DFT results

Calculations on monoclinic YGaGe in Cc with r2SCAN yield a mean imaginary dielectric constant ε₂ due to interband transitions at wavelengths of 800 to 2500 nm of 40.